Calculated properties

compound & system & method & remark & reaction energy (each species adsorbed separately) [eV] \\
\hline
the reaction HCOOH* → CHOH* + O* on Rh(211) precovered with 1.7 (MeCp) per nm² & 1.78 nm² cell & optB88-vdW//rev-vdW-DF2 & not checked against measurements; the layer has a lower arrangement that the search missed & -0.17 \\